Simulation summary

When a pair made of La at the Zr position and an O vacancy defect in monoclinic ZrO2 in P21/c, no. 14 (charge 0, spin 1/2, on the O site with 3 Zr at a mean 2.09 Å, about C1 symmetry, nucleus: Zr with 6 O at 2.07 to 2.17 Å, 3.6 Å from the atom with the most spin) is calculated with DD-PBE0 on HSE06 geometries (remark: hardly checked against measurements for such a metal; much of the isotropic part may be the PAW potential's error; the isotropic part is numerically unsure by about 3 MHz; the orbital term is left out, and may be large; the isotropic part lacks core polarization), the isotropic ⁹¹Zr hyperfine coupling a is -82.1 MHz.

We ran r²SCAN on HSE06 geometries on a pair made of Sc at the Hf position and an O vacancy defect in ordered Hf0.5Zr0.5O2 in Pc, no. 7 (polar orthorhombic phase, Hf and Zr in alternate (001) planes, charge +2, spin 1/2, on the O site with 2 Hf and 1 Zr at a mean 2.11 Å, about C1 symmetry, nucleus: Zr with 7 O at 2.09 to 2.22 Å, 2.17 Å from the atom with the most spin) (remark: the isotropic part is numerically unsure by about 3 MHz; the isotropic part lacks core polarization; in a test radical the isotropic part was over 25% off the all-electron value) and found that its isotropic ⁹¹Zr hyperfine coupling a is 11.1 MHz.